Calculated properties

ottemannite Sn2S3
functional: an optimally tuned hybrid (PBE-based, with a spin-orbit correction)
theoretical direct–fundamental bandgap difference (optimally tuned hybrid functional): 0.07 eV

VBO4 (I-4, tetragonal)
functional: an optimally tuned hybrid (PBE-based)
theoretical direct–fundamental bandgap difference (optimally tuned hybrid functional): 0.00 eV
tuned SR EXX fraction: 23.6 %
mean-square spread of the Wannier orbital chosen for optimal tuning: 1.95 Å²

Zn3P2S8 (C2, monoclinic)
functional: an optimally tuned hybrid (PBE-based, with a spin-orbit correction)
theoretical direct–fundamental bandgap difference (optimally tuned hybrid functional): 0.08 eV

Ba5SrO6 (C2/m, monoclinic)
functional: an optimally tuned hybrid (PBE-based, with a spin-orbit correction)
theoretical direct–fundamental bandgap difference (optimally tuned hybrid functional): 0.00 eV

ThOS (P4/nmm, tetragonal)
functional: an optimally tuned hybrid (PBE-based, with a spin-orbit correction)
theoretical direct–fundamental bandgap difference (optimally tuned hybrid functional): 0.00 eV

Sc4C3 (I-43d)
functional: an optimally tuned hybrid (PBE-based)
theoretical direct–fundamental bandgap difference (optimally tuned hybrid functional): 0.00 eV
tuned SR EXX fraction: 10.2 %
mean-square spread of the Wannier orbital chosen for optimal tuning: 3.00 Å²

orthorhombic InVO4
functional: an optimally tuned hybrid (PBE-based, with a spin-orbit correction)
theoretical direct–fundamental bandgap difference (optimally tuned hybrid functional): 0.00 eV

La3InO6 (Cmc21)
functional: an optimally tuned hybrid (PBE-based, with a spin-orbit correction)
theoretical direct–fundamental bandgap difference (optimally tuned hybrid functional): 0.15 eV

Ruddlesden-Popper Ca3Ti2O7
functional: an optimally tuned hybrid (PBE-based)
theoretical direct–fundamental bandgap difference (optimally tuned hybrid functional): 0.05 eV
tuned SR EXX fraction: 25.6 %
mean-square spread of the Wannier orbital chosen for optimal tuning: 1.18 Å²

BaNb2V2O11 (R-3m, rhombohedral)
functional: an optimally tuned hybrid (PBE-based, with a spin-orbit correction)
theoretical direct–fundamental bandgap difference (optimally tuned hybrid functional): 0.00 eV

RbYZnTe3 (Cmcm, orthorhombic)
functional: an optimally tuned hybrid (PBE-based, with a spin-orbit correction)
theoretical direct–fundamental bandgap difference (optimally tuned hybrid functional): 0.00 eV

Cd2In2O5 (R3m, rhombohedral)
functional: an optimally tuned hybrid (PBE-based, with a spin-orbit correction)
theoretical direct–fundamental bandgap difference (optimally tuned hybrid functional): 0.00 eV